* sodium lanthanum oxide, (110) film, approximately 8 Å thick, with Lu on the outermost La sites: r2SCAN meta-GGA VBM depth below vacuum 4.46 eV
* boron monophosphide (P6<sub>3</sub>/mmc, No. 194), sheet, 2-layer slab: HSEsol VBM depth below vacuum 5.52 eV
* InS (R3m), sheet, 2 layers: PBE+D3(BJ) VBM depth below vacuum 6.12 eV
* In<sub>2</sub>AlGaSe<sub>2</sub>Te<sub>2</sub> (Pm, No. 6), sheet, 2-layer slab: PBE+D3(BJ) (remark: doubtful) VBM depth below vacuum 5.69 eV
* zirconium triselenide (P2<sub>1</sub>/m, No. 11), sheet, 1L: r²SCAN+rVV10 VBM depth below vacuum 5.53 eV
* wurtzite HgTe (P63mc), (10-10) surface, 4.0 Å film: HSE06 hybrid DFT VBM depth below vacuum 5.41 eV [experimental value: HgTe (F-43m): ionisation energy = 5.5 eV (photoelectric threshold)]
* HfZrO4 (Pmmn), (100) surface, 7.2 Å film: DFT-LDA VBM depth below vacuum 6.31 eV
* GaAlN<sub>2</sub> (Pmn2<sub>1</sub>, No. 31), (100) surface plane, film thickness 9.5 Å: DFT-LDA VBM depth below vacuum 6.16 eV
* HfZrS4 (C2/m), sheet, 1 layer: rev-vdW-DF2 VBM depth below vacuum 6.54 eV
* sodium hexafluorobismuthate (Fm-3m, No. 225), (001) surface plane, film thickness 4.3 Å: DFT (PBEsol) VBM depth below vacuum 9.73 eV
* B1 calcium monoselenide, (110) surface plane, film thickness 8.3 Å: MS2 VBM depth below vacuum 4.59 eV
* zinc(II) sulfide (P4<sub>2</sub>/mnm, No. 136), (001) surface plane, film thickness 11.4 Å: HSE06@PBE VBM depth below vacuum 6.87 eV [experimental value: ZnS (phase not stated): ionisation energy = 7.5 eV (photothreshold)]